Se4 Sn1 Ti1, nanosheet
functional: PBE
density of states within about 0.2 eV of the Fermi energy: 0.215 states/eV per atom

C2 Ge1 Pb3 (P3m1, trigonal), +3% axial strain in the [0001] direction
functional: PBE
density of states within about 0.2 eV of the Fermi energy: 0.280 states/eV per atom
E$_{strained}$ − E$_{unstrained}$: 4.800 meV atom⁻¹
applied uniaxial stress (σ > 0 for tension): 1.820 GPa

F2 Hf1 N2 V1 (Pm, monoclinic)
functional: PBEsol
density of states within about 0.2 eV of the Fermi energy: 0.426 states/eV per atom
spin polarization around the Fermi energy: 99.92 %
largest single-site spin moment (m$_{max}$): 0.764 μ_B

MoZrN2 (P-6m2), on the lattice of HfZrN2
functional: PBE
density of states within about 0.2 eV of the Fermi energy: 0.726 states/eV per atom
mean magnitude of the group velocity on the Fermi surface: 3.048 10⁵ m/s

Ge1 Ni4 Si3 (Amm2, orthorhombic), (001) biaxial strain, ε = -0.75%
functional: PBEsol
density of states within about 0.2 eV of the Fermi energy: 0.292 states/eV per atom
E$_{strained}$ − E$_{unstrained}$: 1.303 meV atom⁻¹
direction-averaged in-plane stress σ$_{ip}$ (positive for tension): -2.395 GPa

Co2 Fe3 Ni1 (P4/mmm, tetragonal), (001) biaxial strain, ε = -3%
functional: PBE
density of states within about 0.2 eV of the Fermi energy: 1.070 states/eV per atom
spin polarization around the Fermi energy: -71.39 %
largest single-site spin moment (m$_{max}$): 2.770 μ_B
E$_{strained}$ − E$_{unstrained}$: 5.635 meV atom⁻¹
direction-averaged in-plane stress σ$_{ip}$ (positive for tension): -0.641 GPa

Co2 Cu1 Ni1 (Pmm2, orthorhombic), +3.38% shear deformation between [100] and [001]
functional: PBE
density of states within about 0.2 eV of the Fermi energy: 1.068 states/eV per atom
mean magnitude of the group velocity on the Fermi surface: 2.618 10⁵ m/s
spin polarization around the Fermi energy: -70.71 %
largest single-site spin moment (m$_{max}$): 1.804 μ_B
E$_{strained}$ − E$_{unstrained}$: 2.768 meV atom⁻¹

Si6 Ta2 Zr1 (C222, orthorhombic), (010) biaxial strain, ε = -2.4%
functional: PBE
density of states within about 0.2 eV of the Fermi energy: 0.214 states/eV per atom
E$_{strained}$ − E$_{unstrained}$: 25.16 meV atom⁻¹
direction-averaged in-plane stress σ$_{ip}$ (positive for tension): -11.39 GPa

S4 V1 Zr1, nanosheet
functional: LDA
density of states within about 0.2 eV of the Fermi energy: 0.596 states/eV per atom
spin polarization around the Fermi energy: 82.87 %
largest single-site spin moment (m$_{max}$): 0.928 μ_B

TaNbW2 (P2/m), -1.5% uniaxial strain along [010]
functional: PBE
density of states within about 0.2 eV of the Fermi energy: 0.710 states/eV per atom
E$_{strained}$ − E$_{unstrained}$: 2.536 meV atom⁻¹
applied uniaxial stress (σ > 0 for tension): -3.280 GPa

Hf2 N3 Ta1 (P$\bar{6}$m2, hexagonal)
functional: PBEsol
density of states within about 0.2 eV of the Fermi energy: 0.569 states/eV per atom

Cd1 Pb1 Se2 (P4mm, tetragonal)
functional: PBEsol
density of states within about 0.2 eV of the Fermi energy: 0.162 states/eV per atom
mean magnitude of the group velocity on the Fermi surface: 5.891 10⁵ m/s

Zn4C3 (R-3m)
functional: LDA
density of states within about 0.2 eV of the Fermi energy: 0.610 states/eV per atom

W (P63/mmc)
functional: PBEsol+SOC
density of states within about 0.2 eV of the Fermi energy: 0.945 states/eV per atom

B2 TiRu (Pm-3m)
functional: r2SCAN
density of states within about 0.2 eV of the Fermi energy: 0.238 states/eV per atom
mean magnitude of the group velocity on the Fermi surface: 6.663 10⁵ m/s

Au2 O4 Pb1 Sn1 (P$\bar{3}$m1, trigonal)
functional: PBE
density of states within about 0.2 eV of the Fermi energy: 0.365 states/eV per atom

Co1 Ir1 Mn1 Si1 (F$\bar{4}$3m, cubic)
functional: PBE
remark: doubtful
density of states within about 0.2 eV of the Fermi energy: 0.254 states/eV per atom
spin polarization around the Fermi energy: 99.74 %

C1 N1 Nb1 Ta1 (P3m1, trigonal), (11$\bar{2}$0) biaxial strain, ε = +2.4%
functional: MS2
density of states within about 0.2 eV of the Fermi energy: 0.584 states/eV per atom

La3 P5 Sc2 (C2/m, monoclinic), 6 GPa
functional: PBE
density of states within about 0.2 eV of the Fermi energy: 0.162 states/eV per atom

Al1 B1 N1 Sb1 (Pmm2, orthorhombic)
functional: PBEsol
density of states within about 0.2 eV of the Fermi energy: 0.284 states/eV per atom

Nb1 W1 (Cmmm, orthorhombic), +1.5% axial strain in the [010] direction
functional: r2SCAN
density of states within about 0.2 eV of the Fermi energy: 0.641 states/eV per atom
mean magnitude of the group velocity on the Fermi surface: 7.355 10⁵ m/s
E$_{strained}$ − E$_{unstrained}$: 1.329 meV atom⁻¹
applied uniaxial stress (σ > 0 for tension): 1.784 GPa

C3 Ge2 Pb1 Si4 (R3m, rhombohedral), 4 GPa
functional: rev-vdW-DF2
density of states within about 0.2 eV of the Fermi energy: 0.202 states/eV per atom

Ir2 Ni1 Pt1 Si4 (Pm, monoclinic)
functional: BLYP
density of states within about 0.2 eV of the Fermi energy: 0.212 states/eV per atom

NbTaS2Se2 (P3m1), -1.5% biaxial strain in the (0001) plane
functional: PBE
density of states within about 0.2 eV of the Fermi energy: 0.817 states/eV per atom

SnSi7 (P3m1), +2.4% uniaxial strain along [0001]
functional: r2SCAN
density of states within about 0.2 eV of the Fermi energy: 0.079 states/eV per atom
E$_{strained}$ − E$_{unstrained}$: 7.457 meV atom⁻¹
applied uniaxial stress (σ > 0 for tension): 4.487 GPa

Al3 Zr4 (P6/mmm, hexagonal)
functional: PW91
density of states within about 0.2 eV of the Fermi energy: 0.528 states/eV per atom

Hg1 Mn4 Pb1 (P$\bar{6}$m2, hexagonal)
functional: LDA
density of states within about 0.2 eV of the Fermi energy: 1.020 states/eV per atom
spin polarization around the Fermi energy: 17.72 %
largest single-site spin moment (m$_{max}$): 3.155 μ_B

Co1 Pd1 Si4 (R$\bar{3}$m, rhombohedral), 1.5 GPa
functional: PBEsol
density of states within about 0.2 eV of the Fermi energy: 0.174 states/eV per atom

ZrGa2-type TiAl$_2$, (001) biaxial strain, ε = -1.2%
functional: PBE
density of states within about 0.2 eV of the Fermi energy: 0.430 states/eV per atom
E$_{strained}$ − E$_{unstrained}$: 3.134 meV atom⁻¹
direction-averaged in-plane stress σ$_{ip}$ (positive for tension): -2.691 GPa

Ba1 Te3 Ti1 (P6$_3$/mmc, hexagonal), (0001) biaxial strain, ε = +1%
functional: PBE
density of states within about 0.2 eV of the Fermi energy: 0.462 states/eV per atom
E$_{strained}$ − E$_{unstrained}$: 1.277 meV atom⁻¹
direction-averaged in-plane stress σ$_{ip}$ (positive for tension): 0.631 GPa

N1 Zr1 (P6$_3$/mmc, hexagonal), +1.5% shear deformation between [11$\bar{2}$0] and [0001]
functional: PBE
density of states within about 0.2 eV of the Fermi energy: 0.274 states/eV per atom
E$_{strained}$ − E$_{unstrained}$: 0.935 meV atom⁻¹
σ$_{shear}$: 1.641 GPa

Cu1 N2 Zr1 (R$\bar{3}$m, rhombohedral)
functional: WC
density of states within about 0.2 eV of the Fermi energy: 0.889 states/eV per atom
mean magnitude of the group velocity on the Fermi surface: 2.909 10⁵ m/s
largest single-site spin moment (m$_{max}$): 0.000 μ_B